DFT results

Crystal; Space group; System; Functional; Remark; Result
α-quartz SiO2(0001) with 9.7 geminal silanols per nm²; -; "surface O atom (bonded to H and Si, and to Al of the adsorbate; donating an H bond to O; level with the adsorbate-free surface's top heavy atom) beside intact adsorbed AlMe2(OiPr), coverage 0.70 per nm²"; r2SCAN ΔSCF on r2SCAN+rVV10 geometries; its lab check passed, but had no case like this; "BE(O 1s) relative to E_vac of the surface prior to adsorption (single-line experimental calibration) 539.01 eV; ΔEB(O 1s) relative to the substrate line 1.00 eV; initial-state term of ΔEB(O 1s) relative to the substrate line 0.85 eV; ΔBE_final(O 1s) vs. substrate peak 0.15 eV"
carbon (C); Fd-3m; Mo in an interstitial position, electrically neutral; r2SCAN + T-matrix; not checked against measurements; resonant frequency of phonon–defect scattering 7.1 THz
Cu3 supported on Si(100)-2×1 saturated with NH2 and H (one of each per dimer, all NH2 on the same side of the row); -; best structure from the search, no reaction with the substrate; rev-vdW-DF2; "the same calculation in r2SCAN+rVV10 missed its lab check; may include a change of the surface itself; an atom lies within the surface; rests on an intact structure that is metastable against reacting with the surface; the flat form may be barely stable, or a saddle"; "E/atom above the bulk metal 1.10 eV; average binding energy per atom of the supported cluster, free-atom reference (positive = bound) 2.49 eV"
4H-SiC; P63mc; interstitial Ti, 4H polytype, charge +1, spin 3/2, about C3v symmetry, nucleus: C with 4 Si at 1.86 to 1.89 Å, 3.94 Å from the atom with the most spin, mean of 3 alike; HSE06 hybrid DFT; -; "isotropic ¹³C hyperfine coupling constant 4.65 MHz; anisotropic ¹³C HFC A_aniso (A∥ = A_iso + 2A_aniso) 0.31 MHz; net unpaired spin inside the atomic Voronoi polyhedron 0.008 electrons; PAW-sphere s spin population of the atom 0.002 electrons; net p-electron spin within the atom's projector augmented-wave sphere 0.002 electrons"
gaseous TiCpH; -; name: (cyclopentadienyl)hydridotitanium; ωB97M-V//ωB97X-D3(BJ); -; "Ti 3d AO contribution to the ionized MO (vertical ionization) 60 %; Ti 4s AO contribution to the ionized MO (vertical ionization) 28 %; H 1s AO contribution to the ionized MO (vertical ionization) 8 %; r_rms of the orbital vacated on vertical ionisation 1.5 Å"
gas-phase dissociative ionization e⁻ + TiCp2Me2 → TiCpMe2 + Cp⁺ + 2 e⁻; -; -; PBE0-D3(BJ)//ωB97X-D3(BJ); not checked against measurements; thermochemical threshold Eth(0 K) 11.33 eV
β-silicon nitride; P63/m; C in an interstitial position, net charge 0, S = 1 spin state, roughly Cs-symmetric; DD-PBE0 on HSE06 geometries; -; "total carbon spin population 0.11 electrons; total nitrogen spin population 1.70 electrons; total silicon spin population 0.19 electrons"
SiHMe3 adsorbed on bare Mo(110); -; coverage 0.89 per nm², reacted: split into SiC3H9 (on Mo) and H (on Mo), 1 Si-H bond opened; rev-vdW-DF2; "the same calculation in r2SCAN+rVV10 missed its lab check; other products may be lower"; reactive adsorption energy E_ads vs. gas-phase adsorbate (more negative = stronger binding) -1.90 eV
(10-14) NiCl2 surface; -; reaction Ni(PMe3)* + PMe3(g) → Ni(PMe3)2* at a top Ni atom (originally bonded to 5 Cl), 1.44 nm² supercell; HSE06-D3(BJ)//r2SCAN+rVV10; "not checked against measurements; another spin state is close in energy"; reaction energy of ligand uptake -0.09 eV
gas-phase oxidative addition CoCp(CO) + SiH2Cl2 → Co(SiH2Cl)CpCl(CO); -; -; PBE0-D3(BJ)//ωB97X-D3(BJ); the same calculation in ωB97M-V missed its lab check on activation energies; H(TS) − H(separated reactants) at 298 K on the triplet (S = 1) surface 34.6 kJ/mol
near-interface V_N, Si3N4 on the polar faces of GaN; -; 5.1 Å into the amorphous Si3N4 from interface 1, the Ga face, (0001), of GaN against Si3N4, total charge +1, reaction: among the atoms of the N vacancy + H2, a step that breaks Si-N, Si-N and H-H and forms H-Si, N-Si, Si-H, Si-H and Si-N; r2SCAN + harmonic transition-state theory; "one path at one site in one model; a more direct path may be much lower; only H's modes are counted, with one too many at the saddle; no tunnelling; not checked against measurements"; "forward H/D kinetic isotope effect at 125 °C 1.1; forward H/D kinetic isotope effect at 400 °C 1.1"
hydroxylated wurtzite ZnO(0001) with 5.6 bridging OH/nm²; -; reaction OH* + aniline → NHPh* + H2O (surface group's replacement), 1.08 nm² supercell; HSE06-D3(BJ)//r2SCAN+rVV10; "not checked against measurements; the polar slab has an unscreened field; the product isn't quite the equation's"; "ΔETS with reactants at infinite separation as reference -1.39 eV; reverse activation energy from the adsorbed products 0.03 eV"
gas-phase dissociation Ta(OEt)3⁺ → Ta(OEt)2 + OEt⁺ (rearranged); -; -; ωB97M-V//ωB97X-D3(BJ); "not checked against measurements; a ground state's spin is unsure"; reaction energy for dissociation at 0 K 5.37 eV
the product complex of the gas-phase abstraction RhCl(PF3)2 + SiH3 → Rh(PF3)2 + SiH3Cl; -; doublet; ωB97M-V//ωB97X-D3(BJ); not checked against measurements; relative enthalpy at 298 K (vs. separated reactants) -188.7 kJ/mol
H interstitial near the Al2O3/GaN(0001) interface; -; in GaN, 0.8 Å from interface 2 on its N face (000-1) facing Al2O3, relaxed with 1 N bond(s) at charge +1 and 3 Al bond(s) at charge -1; HSE06 hybrid DFT; "one site in one model; a metastable level; the H stays a proton, with its electrons on the stack's own atoms; its depth differs with its charge; this method missed its lab check; includes rebonding"; mass-weighted distortion ΔQ (0/-1) 6.9 amu^½ Å
bare copper(111); -; "dichlorobis(cyclopentadienyl)hafnium adsorbed on a full inhibitor layer of butanethiol (bound by BuSH → C4H9S* + ½ H2; 6.1 per nm²), cell footprint 1.48 nm², gas pressure set to 10 Pa"; transition-state theory on r2SCAN+rVV10; "not checked against measurements; with estimated vibrations"; log10(θ) at adsorption-desorption equilibrium for the intact molecule, 250 °C, reactions ignored -10.3
adsorbed CCCC on Rh(111); -; -; optB88-vdW//rev-vdW-DF2; the same calculation in rev-vdW-DF2 missed its lab check; E_f (vs. CH4(g), H2(g)) 7.02 eV
aqueous reaction in which water splits the Si-O bond of the Al-silicate cluster Si(OH)3-OAl(OH)2(H2O); -; neat H₂O, associative path, 3 added explicit H₂O; PBE0-D3(BJ)/SMD//B3LYP-D4; "this method missed its lab check; the metal has fewer neighbors than in many solids, so may react far more easily than its film; the metal may hold too few waters; forms with a further bridge, which can be much lower, were left out"; "activation free energy at 25 °C (largest rise from the reactants or any earlier minimum) 83.8 kJ/mol; decadic logarithm of the Eyring–Polanyi rate per bond in s⁻¹ at 25 °C in neat water -1.9"
the gas-phase dissociative ionization e⁻ + AlEt → Al⁺ + C2H5 + 2 e⁻; -; -; r2SCAN-D4//ωB97X-D3(BJ); not checked against measurements; thermochemical threshold Eth(0 K) 8.65 eV
bare tungsten(110); -; "reaction [C5H4N]* + Mo(PhEt)2 → [C5H4N]Mo(PhEt)* + PhEt (Mo(PhEt)2 = bis(ethylbenzene)molybdenum) at a full inhibitor layer of pyridine (bound by pyridine → C5H4N* + ½ H2; 4.7 per nm²), less one molecule per cell,, surface cell area 1.48 nm²"; optB88-vdW//r2SCAN+rVV10; "not checked against measurements; from a constrained structure, not a true saddle; the top may be a constrained point on the way into the layer"; transition-state energy relative to the adsorbed state 3.02 eV
interface between hcp Ru(0001) and fcc Rh(111); -; the lowest in energy of 3 small samples, listed from the bottom up, strained by up to 0.3%, close-packed rows parallel, with about 25% of the atoms exchanged at random between the two interfacial planes; r2SCAN meta-GGA; the mixing is imposed, and needn't be stable; "areal Bader charge density of the bottom Ru 2.1 e/nm²; net Bader charge per unit area of the upper Rh -2.1 e/nm²"
the gas-phase ion-pair formation e⁻ + MoOCl(NMe2) → MoO(NMe2)⁺ + Cl⁻ + e⁻; -; -; CCSD(T)//ωB97X-D3(BJ); "not checked against measurements; some of this molecule's thresholds have a large triples correction; a ground state's spin is unsure"; thermochemical threshold Eth(0 K) 8.11 eV
Ni_6 on clean AlN(10-10); -; best structure from the search, no reaction with the substrate; r2SCAN+rVV10; this method missed its lab check; "binding energy per atom relative to isolated adatoms (positive = bound) 0.86 eV; E/atom above the bulk metal 1.15 eV; average binding energy per atom of the supported cluster, free-atom reference (positive = bound) 3.70 eV; fragmentation energy, N → 4 + 2 atoms, both fragments adsorbed 0.99 eV; fragmentation energy, N → 3 + 3 atoms, both fragments adsorbed 0.96 eV"
amorphous indium gallium zinc oxide with an atomic ratio of In:Ga:Zn = 1:1:4; -; "Ga atom (with a share of the trapped electrons; neighbours O at 1.86, 1.88 and 1.93 Å; nearest metal Zn at 2.65 Å; 1.47 Å from the defect) at an O vacancy (charge 0; the missing O was bonded to 1 Ga and 2 Zn; nearest metals Ga at 1.5 Å, Zn at 1.7 Å, Zn at 1.7 Å, Zn at 3.4 Å and Zn at 3.4 Å)"; r2SCAN ΔSCF; "not checked against measurements; a learned potential made the glass"; Ga 2p core-level binding energy shift relative to the Ga average in the defect-free film 0.00 eV
amorphous indium gallium zinc oxide with an atomic ratio of In:Ga:Zn = 1:3:2; -; "metal with the most spin at interstitial H (charge 0; with a neutral H atom or a hole on O)"; r2SCAN meta-GGA; "a learned potential made the glass; the isotropic part lacks core polarization; such forms are almost never the stable ones; most sites ionize in HSE06"; "isotropic ⁶⁷Zn hyperfine coupling (mean over 8 sites where that is Zn) -26.0 MHz; isotropic ⁶⁷Zn hyperfine coupling (lowest of 8 sites where that is Zn) -54.0 MHz; isotropic ⁶⁷Zn hyperfine coupling (highest of 8 sites where that is Zn) 21.0 MHz; scatter (1σ) of the isotropic ⁶⁷Zn hyperfine coupling (over 8 sites where that is Zn) 26 MHz"
dissociation of gaseous GaClBr⁺ into GaBr and Cl⁺; -; -; ωB97M-V//ωB97X-D3(BJ); not checked against measurements; reaction energy for dissociation at 0 K 7.05 eV
Si-terminated PtSi(011) slab with Al substituted at one Si site 3.1 Å below the surface; -; unit cell with b < a < c; rev-vdW-DF2; -; "height of Al relative to the top atomic plane of the clean surface -3.01 Å; off-site displacement of Al 0.06 Å; r(Al–nearest Pt) 2.43 Å; r(Al–nearest Si) 2.88 Å; Bader charge of the aluminum atom 2.04 e; maximum relaxation distance of any host atom 0.12 Å"
gaseous AsH2(vinyl)⁺; -; doublet, cation of: vinylarsine; ωB97X-D3(BJ); -; "Hirshfeld charge on As 0.54 e; Hirshfeld charge on each terminal H atom bonded to the central As 0.09 e; net charge on the vinyl ligand from Hirshfeld population analysis 0.28 e; As Hirshfeld spin population 0.65; spin population (Hirshfeld) of each terminal hydrogen attached to the central arsenic 0.04; Hirshfeld spin population of the vinyl group 0.26"
bare amorphous Al2O3; -; tetrakis(ethylmethylamido)hafnium adsorbed, 1.11 nm² cell; ωB97M-V//r2SCAN+rVV10; "not checked against measurements; crowded by its periodic images; includes a rearrangement of the surface; one patch of a glass that a learned potential made"; E_ads of the molecule (negative = bound) -4.84 eV
cobalt disilicide (CoSi2); Fm-3m; free-standing wire, 0.85 nm across and running along [100],, 24 atoms/cell, cell formula Co8Si16, 300 K, I ∥ wire axis; r2SCAN meta-GGA; "not checked against measurements; magnetic here, unlike the bulk, perhaps spuriously; functionals differ widely on its moments; very sensitive to the Fermi level; a lower magnetic state may have been missed"; "G_ball 1.46 G₀; specific ballistic conductance Gb/A 0.201 ×10¹⁵ S/m²; bulk-normalized ballistic conductance per area 0.253; electrical conductivity normalized to the bulk value for the same constant relaxation time 0.0855; ratio of majority-spin to total ballistic conductance 48 %"
acid dissociation [Ir(OH)5(H2O)]⁻ ⇌ [Ir(OH)6]²⁻ + H⁺ in aqueous solution; -; -; ωB97M-V/C-PCM//B3LYP-D4 with no outer waters and a literature proton hydration energy; the same calculation in ωB97M-V/SMD missed its lab check; pK_a at 25 °C 12.6
anatase-phase TiO2 with 1 Nd substituted for Ti and 1 H inserted interstitially in a cell of 8 formula units; -; relaxed to zero stress, lowest-energy configuration sampled, SG P1, axes as in ideal anatase, a ≤ b; PBEsol on r2SCAN+rVV10 geometries; this method missed its lab check; "optical dielectric constant along the a axis 6.25; ε∞ (E ∥ b) 5.88; ε^∞_cc 5.68"